| compound | symmetry | system | functional | result |
|---|---|---|---|---|
| CaMgMn3O8 | Cm | - | DFT-r2SCAN | average distance from Ca to its 6 nearest neighbors 2.288 Å; average distance from Mg to its 6 nearest neighbors 2.184 Å |
| Cs2ClBr | P4/mmm | substitutional sulfur on the chlorine site, 1 out of 8 | DFT-PBEsol | net μ_spin per cell 0.997 Bohr magnetons; highest spin magnetic moment among all atomic sites 0.478 Bohr magnetons |